First-principles data

| crystal | case | functional | result |
|---|---|---|---|
| S in place of one Si atom in the top plane of the Si/Ti-terminated Ti5Si3(0001) surface | - | rev-vdW-DF2 | height of the sulfur atom over the uppermost atoms of the pristine surface -0.01 angstrom; S offset from the lattice site 0.19 angstrom; S–Ti NN distance 2.41 angstrom; q$_{Bader}$(S) -1.31 e; maximum host-atom displacement Δr$_{max}$ 0.47 angstrom |
| the transition state for diffusion of S into the Al-terminated γ-TiAl(110) surface | indices of the four-atom cell, 1.5 S atoms/nm², between its most stable site up to 2.15 Å deep and that 2.15 to 5 Å deep | rev-vdW-DF2 | height of the sulfur atom over the uppermost atoms of the pristine surface -4.72 angstrom; S–Al NN distance 2.10 angstrom; S–Ti NN distance 2.15 angstrom; q$_{Bader}$(S) -1.86 e |